Computed values

Task: estimate the DFT (PBEsol) result for a sheet of Al5Ga3Te4Se4 (remark: doubtful).
Answer: electron affinity 3.93 eV

Q: What does DFT (PBEsol) give for a nanosheet of Sb$_{2}$Te$_{2}$Se?
A: The electron affinity is 4.14 eV.

Task: estimate the r2SCAN meta-GGA result for a sheet of CoCrS2Br2.
Answer: electron affinity 5.82 eV

Q: What does r2SCAN meta-GGA give for a nanosheet of ZrTe$_{2}$ (+3% biaxial strain in its plane)?
A: The electron affinity is 4.92 eV.